Simulation summary

Si cluster model Si(SiH3)2(OH)-H undergoing Si-H oxidation by aqueous ClO⁻ (3 additional explicit water molecules, 1 M etchant, stepwise oxidation) was studied in DLPNO-CCSD(T)/CBS//B3LYP-D4 plus ωB97M-V/SMD solvation (remark: this method missed its lab check; the change with temperature is unreliable; only the oxidant's O transfer was searched, and its Cl transfer may be much faster), where its log10 of the Eyring rate per bond in s⁻¹ (80 °C, 1 mol/L of etchant) equals 1.5.

Within PBE0-D3(BJ)/SMD//B3LYP-D4, the aqueous cleavage of the Al-N bond of Al(OH)2(H2O)-NH2 (a cluster model of AlN) by HBr (3 further explicit waters, etchant at 1 mol/L, its parts already together, a path on which the metal first binds the new group) (remark: this method missed its lab check; the change with temperature is unreliable; the metal has fewer neighbors than in many solids, so may react far more easily than its film; the metal may hold too few waters; ωB97M-V's barriers on metals are below measured ones) is found to have a log10 of the Eyring rate per bond in s⁻¹ (80 °C, 1 mol/L of preassociated etchant) of 4.7.

Within LC-ωPBE-D3(BJ)/SMD//B3LYP-D4, Si–Sb bond cleavage in Si(OH)3–SbH2 (cluster model of Sb-doped Si) by aqueous OH⁻ (plus 3 explicit H2O, etchant conc. 1 M, proceeding associatively) (remark: this method missed its lab check; the change with temperature is unreliable) is found to have a log10 of the Eyring rate per bond in s⁻¹ (80 °C, 1 mol/L of etchant) of 4.6.

the wet-etch step in which aqueous OH⁻ breaks the Si-O bond of the SiO2 cluster model SiF3-OSiF3 (plus 3 explicit H2O, etchant conc. 1 M, proceeding associatively) was studied in LC-ωPBE-D3(BJ)/SMD//B3LYP-D4 (remark: this method missed its lab check; the change with temperature is unreliable), where its log10 of the Eyring rate per bond in s⁻¹ (80 °C, 1 mol/L of etchant) equals 5.2.

Within LC-ωPBE-D3(BJ)/SMD//B3LYP-D4, acidic Si–O hydrolysis (cluster: Si(CH3)(OH)2-OSiH3, model for: low-k SiCOH, etchant: aq. H3O⁺) (plus 4 explicit H2O, etchant conc. 1 M, proceeding associatively) (remark: this method missed its lab check; the change with temperature is unreliable; probably too high, as the hydronium must stay beside the bond) is found to have a log10 of the Eyring rate per bond in s⁻¹ (80 °C, 1 mol/L of etchant) of -1.1 and a log10 of the Eyring rate per bond in s⁻¹ (160 °C, 1 mol/L of etchant) of -0.4.

the aqueous cleavage of the Si-N bond of Si(NH2)2(OH)-NH2 (a cluster model of silicon nitride) by H2PO4⁻ (3 further explicit waters, etchant at 1 mol/L, associative path) was studied in PBE0-D3(BJ)/SMD//B3LYP-D4 (remark: this method missed its lab check; the change with temperature is unreliable; ωB97M-V's Si-N barriers are far below those from measured etch rates), where its log10 of the Eyring rate per bond in s⁻¹ (80 °C, 1 mol/L of etchant) equals 8.0 and its log10 of the Eyring rate per bond in s⁻¹ (160 °C, 1 mol/L of etchant) equals 7.2.

Within LC-ωPBE-D3(BJ)/SMD//B3LYP-D4, the Si–Si bond-breaking reaction of NH4⁺/F⁻ with Si(SiH3)3-SiH3, a cluster model for silicon, in water (3 more waters included explicitly, 1 mol dm⁻³ etchant with its components already associated, proceeds directly with no adduct) (remark: this method missed its lab check; the change with temperature is unreliable) is found to have a log10 of the Eyring rate per bond in s⁻¹ (80 °C, 1 mol/L of preassociated etchant) of -11.5.

Within r²SCAN-D4/SMD//B3LYP-D4, the aqueous oxidation of the Si-H bond of Si(OH)-H on an edge of a ten-atom cage cut from silicon and capped with H, as on a (100) face (a cluster model of silicon) by H2O2 with HCl (3 further explicit waters, etchant at 1 mol/L, its parts already together, multistep oxidation) (remark: this method missed its lab check; the change with temperature is unreliable) is found to have a log10 of the Eyring rate per bond in s⁻¹ (80 °C, 1 mol/L of preassociated etchant) of -0.3.

Si cluster model Si(SiH3)2F-H undergoing Si-H oxidation by aqueous ClO⁻ (3 additional explicit water molecules, 1 M etchant, stepwise oxidation) was studied in LC-ωPBE-D3(BJ)/SMD//B3LYP-D4 (remark: this method missed its lab check; the change with temperature is unreliable; only the oxidant's O transfer was searched, and its Cl transfer may be much faster), where its log10 of the Eyring rate per bond in s⁻¹ (80 °C, 1 mol/L of etchant) equals -0.2.

Within LC-ωPBE-D3(BJ)/SMD//B3LYP-D4, the aqueous cleavage of the Al-As bond of AlCl2(H2O)-AsH2 (a cluster model of AlAs) by H3PO4 (3 further explicit waters, etchant at 1 mol/L, a path on which the metal first binds the new group) (remark: this method missed its lab check; the change with temperature is unreliable; the metal has fewer neighbors than in many solids, so may react far more easily than its film; the metal may hold too few waters; ωB97M-V's barriers on metals are below measured ones) is found to have a log10 of the Eyring rate per bond in s⁻¹ (80 °C, 1 mol/L of etchant) of 5.3 and a log10 of the Eyring rate per bond in s⁻¹ (160 °C, 1 mol/L of etchant) of 6.6.

Within r²SCAN-D4/SMD//B3LYP-D4, In-As bond breaking by H2O in the water-solvated In(OH)2(H2O)-AsH2 cluster model of InAs (no further explicit waters, etchant at 1 mol/L, hydrolysis) (remark: this method missed its lab check; the change with temperature is unreliable; the metal has fewer neighbors than in many solids, so may react far more easily than its film; the metal may hold too few waters; ωB97M-V's barriers on metals are below measured ones) is found to have a log10 of the Eyring rate per bond in s⁻¹ (80 °C, in pure water) of -2.3 and a log10 of the Eyring rate per bond in s⁻¹ (160 °C, in pure water) of -0.4.

H2SO5-mediated oxidation of the SiGe model compound SiH2(GeH3)–H at the Si–H bond in water (extra explicit H2O: 3, etchant: 1 M and preassociated, oxidation: single-step) was studied in PBE0-D3(BJ)/SMD//B3LYP-D4 (remark: this method missed its lab check; the change with temperature is unreliable; B3LYP-D4 and ωB97M-V disagree, so the saddle may be misplaced), where its log10 of the Eyring rate per bond in s⁻¹ (80 °C, 1 mol/L of preassociated etchant) equals -4.3 and its log10 of the Eyring rate per bond in s⁻¹ (130 °C, 1 mol/L of preassociated etchant) equals -3.1.

the aqueous cleavage of the Ge-Ge bond of Ge(OGeH3)3-GeH3 (a cluster model of germanium under its native oxide) by HF (plus 3 explicit H2O, etchant conc. 1 M, proceeding associatively) was studied in r²SCAN-D4/SMD//B3LYP-D4 (remark: this method missed its lab check; the change with temperature is unreliable; ωB97M-V's barriers for Ge and SiGe are far above those from measured etch rates), where its log10 of the Eyring rate per bond in s⁻¹ (80 °C, 1 mol/L of etchant) equals -10.9.

silicon–oxygen bond rupture by F⁻ together with NH4⁺ in water for the Si(CH3)2(OH)–OSi(OH)3 cluster representing a low-k organosilicate (explicit solvation by 3 extra waters, 1 molar etchant in preassociated form, associative channel) was studied in ωB97M-V/C-PCM//B3LYP-D4 (remark: this method missed its lab check; the change with temperature is unreliable), where its log10 of the Eyring rate per bond in s⁻¹ (80 °C, 1 mol/L of preassociated etchant) equals 1.1.

the aqueous-phase oxidation of Al(OH)2(H2O)-NH2 (a model cluster for AlN) with H2O2 at the Al-N bond (3 additional explicit water molecules, 1 M etchant, stepwise oxidation) was studied in r²SCAN-D4/SMD//B3LYP-D4 (remark: this method missed its lab check; the change with temperature is unreliable; the metal has fewer neighbors than in many solids, so may react far more easily than its film; the metal may hold too few waters; ωB97M-V's barriers on metals are below measured ones), where its log10 of the Eyring rate per bond in s⁻¹ (80 °C, 1 mol/L of etchant) equals -3.0.

the aqueous cleavage of the Sc-N bond of ScCl2(H2O)-NHSc(OH)2(H2O) (a cluster model of ScN) by water (3 further explicit waters, in pure water, hydrolysis) was studied in ωB97M-V/C-PCM//B3LYP-D4 (remark: this method missed its lab check; the change with temperature is unreliable; the metal has fewer neighbors than in many solids, so may react far more easily than its film; the metal may hold too few waters; ωB97M-V's barriers on metals are below measured ones; forms with a further bridge, which can be much lower, were left out), where its log10 of the Eyring rate per bond in s⁻¹ (80 °C, in pure water) equals 1.8 and its log10 of the Eyring rate per bond in s⁻¹ (160 °C, in pure water) equals 3.7.

Within PBE0-D3(BJ)/SMD//B3LYP-D4, aqueous Si-H bond oxidation with AcOOH as the oxidant in the Si(GeH3)(SiH3)2-H cluster used to model SiGe (3 additional explicit water molecules, 1 M etchant, single-step oxidation) (remark: this method missed its lab check; the change with temperature is unreliable; another saddle is lower in this method) is found to have a log10 of the Eyring rate per bond in s⁻¹ (80 °C, 1 mol/L of etchant) of -7.2.

the aqueous-phase oxidation of Si(GeH3)(OH)2-GeH3 (a model cluster for SiGe) with H2O2 at the Si-Ge bond (2 additional explicit water molecules, 1 M etchant, stepwise oxidation) was studied in r²SCAN-D4/SMD//B3LYP-D4 (remark: this method missed its lab check; the change with temperature is unreliable; a lower path may exist; ωB97M-V's barriers for Ge and SiGe are far above those from measured etch rates), where its log10 of the Eyring rate per bond in s⁻¹ (80 °C, 1 mol/L of etchant) equals -1.4.

the wet-etch step in which H3PO4 in water breaks the Si-O bond of the SiO2 cluster model Si(OSiH3)F2-OSiH3 (plus 6 explicit H2O, etchant conc. 1 M, proceeding associatively) was studied in r²SCAN-D4/SMD//B3LYP-D4 (remark: this method missed its lab check; the change with temperature is unreliable), where its log10 of the Eyring rate per bond in s⁻¹ (80 °C, 1 mol/L of etchant) equals 1.7 and its log10 of the Eyring rate per bond in s⁻¹ (160 °C, 1 mol/L of etchant) equals 1.6.

Within LC-ωPBE-D3(BJ)/SMD//B3LYP-D4, In–O bond cleavage in the indium silicate cluster model [In(OH)3–OSi(OH)3]⁻ by aqueous H3PO4 (3 additional explicit H₂O, etchant at 1 mol L⁻¹, path starting with binding of the new group at the metal center) (remark: this method missed its lab check; the change with temperature is unreliable; a structure keeps a stray imaginary mode; the metal has fewer neighbors than in many solids, so may react far more easily than its film; the metal may hold too few waters; ωB97M-V's barriers on metals are below measured ones; forms with a further bridge, which can be much lower, were left out) is found to have a log10 of the Eyring rate per bond in s⁻¹ (80 °C, 1 mol/L of etchant) of 6.9 and a log10 of the Eyring rate per bond in s⁻¹ (160 °C, 1 mol/L of etchant) of 7.9.

the combined attack of HF and H3O⁺ on a Si(OH)3-N(CH3)SiH3 cluster representing SiCN with Si–N bond rupture in aqueous medium (explicit solvation by 3 extra waters, 1 molar etchant in preassociated form, associative channel) was studied in r²SCAN-D4/SMD//B3LYP-D4 (remark: this method missed its lab check; the change with temperature is unreliable; ωB97M-V's Si-N barriers are far below those from measured etch rates), where its log10 of the Eyring rate per bond in s⁻¹ (80 °C, 1 mol/L of preassociated etchant) equals 9.3.

Within ωB97M-V/C-PCM//B3LYP-D4, the aqueous cleavage of the Ge-O bond of Ge(OH)3-OH by water (3 further explicit waters, in pure water, associative path) (remark: this method missed its lab check; the change with temperature is unreliable) is found to have a log10 of the Eyring rate per bond in s⁻¹ (80 °C, in pure water) of 1.5 and a log10 of the Eyring rate per bond in s⁻¹ (160 °C, in pure water) of 1.7.

the aqueous cleavage of the Si-H bond of Si(SiH3)3-H (a cluster model of silicon) by HF2⁻ (1 further explicit water, etchant at 1 mol/L, associative path) was studied in PBE0-D3(BJ)/SMD//B3LYP-D4 (remark: this method missed its lab check; the change with temperature is unreliable; rough, as its top isn't a saddle; with so few waters the barrier may be far off), where its log10 of the Eyring rate per bond in s⁻¹ (80 °C, 1 mol/L of etchant) equals -2.7.

oxidation in aqueous solution of the Si-Si bond in SiF-Si at a corner atom of a ten-silicon-atom cage capped with H, mimicking a (111) face, by H2O2 together with HCl (stepwise oxidation by 1 molar preassociated etchant with 3 added explicit waters) was studied in LC-ωPBE-D3(BJ)/SMD//B3LYP-D4 (remark: this method missed its lab check; the change with temperature is unreliable), where its log10 of the Eyring rate per bond in s⁻¹ (80 °C, 1 mol/L of preassociated etchant) equals -6.1.

Within ωB97M-V/C-PCM//B3LYP-D4, the aqueous cleavage of the Si-O bond of Si(C(CH3)3)(CH3)2-OSiH3 (a cluster model of a silylated oxide or low-k film) by water (+3 explicit H2O, pure H2O, direct, no adduct) (remark: this method missed its lab check; the change with temperature is unreliable) is found to have a log10 of the Eyring rate per bond in s⁻¹ (80 °C, in pure water) of -14.1 and a log10 of the Eyring rate per bond in s⁻¹ (160 °C, in pure water) of -10.7.

Within PBE0-D3(BJ)/SMD//B3LYP-D4, the aqueous cleavage of the Ge-Si bond of Ge(OH)3-SiH3 (a cluster model of SiGe) by water (helped by NH3) (3 further explicit waters, etchant at 1 mol/L, associative path) (remark: this method missed its lab check; the change with temperature is unreliable; ωB97M-V's barriers for Ge and SiGe are far above those from measured etch rates) is found to have a log10 of the Eyring rate per bond in s⁻¹ (80 °C, 1 mol/L of etchant) of -5.7.

Within LC-ωPBE-D3(BJ)/SMD//B3LYP-D4, Si–O bond cleavage in the borosilicate glass cluster model Si(OH)3–OB(OH)3⁻ by aqueous H2F3⁻ (plus 3 explicit H2O, etchant conc. 1 M, proceeding associatively) (remark: this method missed its lab check; the change with temperature is unreliable; continuum solvation is poor at so high a charge) is found to have a log10 of the Eyring rate per bond in s⁻¹ (80 °C, 1 mol/L of etchant) of 3.4.

Within LC-ωPBE-D3(BJ)/SMD//B3LYP-D4, the wet-etch step in which HF in water breaks the Ga-As bond of the GaAs cluster model Ga(OH)2(H2O)-AsH2 (6 additional explicit H₂O, etchant at 1 mol L⁻¹, path starting with binding of the new group at the metal center) (remark: this method missed its lab check; the change with temperature is unreliable; the metal has fewer neighbors than in many solids, so may react far more easily than its film; the metal may hold too few waters; ωB97M-V's barriers on metals are below measured ones) is found to have a log10 of the Eyring rate per bond in s⁻¹ (80 °C, 1 mol/L of etchant) of 4.2.

Within PBE0-D3(BJ)/SMD//B3LYP-D4, aqueous oxidation of an edge SiHF-Si linkage in an H-terminated 10-atom Si cluster that represents the (100) surface, by H2O2 in the presence of the F⁻ ion (stepwise oxidation by 1 molar preassociated etchant with 3 added explicit waters) (remark: this method missed its lab check; the change with temperature is unreliable; B3LYP-D4 and ωB97M-V disagree, so the saddle may be misplaced) is found to have a log10 of the Eyring rate per bond in s⁻¹ (80 °C, 1 mol/L of preassociated etchant) of 2.8.

silicon cluster Si(SiH3)2(OH)-H: Si-H cleavage by acid hydrolysis with aqueous H3O⁺ (direct reaction in 1 M etchant without forming an adduct, 3 extra explicit solvent waters) was studied in ωB97M-V/C-PCM//B3LYP-D4 (remark: this method missed its lab check; the change with temperature is unreliable; probably too high, as the hydronium must stay beside the bond), where its log10 of the Eyring rate per bond in s⁻¹ (80 °C, 1 mol/L of etchant) equals -6.2 and its log10 of the Eyring rate per bond in s⁻¹ (160 °C, 1 mol/L of etchant) equals -4.3.

the breaking of the Hf-O bond by aqueous F⁻ in hafnium silicate modeled as the cluster Hf(OSiH3)2(OH)-OSiH3 (3 additional explicit H₂O, etchant at 1 mol L⁻¹, path starting with binding of the new group at the metal center) was studied in LC-ωPBE-D3(BJ)/SMD//B3LYP-D4 (remark: this method missed its lab check; the change with temperature is unreliable; the metal has fewer neighbors than in many solids, so may react far more easily than its film; the metal may hold too few waters; ωB97M-V's barriers on metals are below measured ones; forms with a further bridge, which can be much lower, were left out), where its log10 of the Eyring rate per bond in s⁻¹ (80 °C, 1 mol/L of etchant) equals 3.5.

Within ωB97M-V/C-PCM//B3LYP-D4, the HF-induced splitting of the Si–N bond in a water-solvated silicon nitride cluster (Si(NHSiH3)2(NH2)-NHSiH3) (plus 3 explicit H2O, etchant conc. 1 M, proceeding associatively) (remark: this method missed its lab check; the change with temperature is unreliable; probably overstates the barrier, as another protonated group would leave first; ωB97M-V's Si-N barriers are far below those from measured etch rates) is found to have a log10 of the Eyring rate per bond in s⁻¹ (80 °C, 1 mol/L of etchant) of 0.9.